First-principles data

Nb4AlC3 MAX phase, neutral V_C defect, carbon chemical potential at its upper limit
functional: r2SCAN
E_f: 0.54 eV

Cs2Cd3S4 (Pnma), neutral V_Cd defect, cadmium chemical potential at its upper limit
functional: r2SCAN+rVV10
E_f: 3.15 eV

NaY5W12O32 (P2/m), neutral V_W defect, tungsten chemical potential at its upper limit
functional: r2SCAN
E_f: 1.28 eV

Cu2NiAlS4 (P-42m), neutral Cu vacancy, Cu-rich
functional: r2SCAN
E_f: 1.50 eV

Ti3V2W(PO4)6 (R3), neutral v_W defect, tungsten chemical potential at its upper limit
functional: r2SCAN+U
E_f: 3.34 eV

CdGa32Al3N36 (P3m1), neutral V_N defect, nitrogen chemical potential at its upper limit
functional: r2SCAN
E_f: 0.48 eV

Th3IrIn5 (P-62m), neutral V_In defect, indium chemical potential at its upper limit
functional: r2SCAN
E_f: 1.43 eV

Cs4ZnSe3 (P2_1/m), neutral V_Zn defect, zinc chemical potential at its upper limit
functional: r2SCAN
E_f: 2.33 eV

Ni11Mn2O13 (P-1), neutral Ni vacancy, Ni-rich
functional: r2SCAN+U
E_f: 1.57 eV

Ba2AgAsSe (P6_3/mmc), neutral V_Se defect, selenium chemical potential at its upper limit
functional: r2SCAN+rVV10
E_f: 5.01 eV

CaIrAs (Pnma), neutral V_Ca defect, calcium chemical potential at its upper limit
functional: r2SCAN
E_f: 2.67 eV

ZnSnP2 (P-4m2), neutral Zn vacancy, Zn-rich
functional: r2SCAN
E_f: 3.31 eV

chalcopyrite silver aluminum disulfide, neutral V_Ag defect, silver chemical potential at its upper limit
functional: r2SCAN+rVV10
E_f: 1.30 eV

FeIr2 (Immm), neutral V_Fe defect, iron chemical potential at its upper limit
functional: r2SCAN
E_f: 2.09 eV

Hf15TiO9N15 (R3), neutral V_N defect, nitrogen chemical potential at its upper limit
functional: r2SCAN
E_f: 4.23 eV

MgSc4Al6O16 (C2), neutral V_O defect, oxygen chemical potential at its upper limit
functional: r2SCAN
E_f: 6.56 eV